Ga3Ag5La2 [Ibam, No. 72]; r2SCAN; unscreened plasma frequency: 3.24 eV; Fermi velocity vF (rms): 3.70 ×10⁵ m/s; product of resistivity and mean free path: 19.2 ×10⁻¹⁶ Ω m²; minimum plasma frequency: 3.05 eV; maximum plasma frequency: 3.57 eV; ρλ along the most favorable axis: 15.7 ×10⁻¹⁶ Ω m²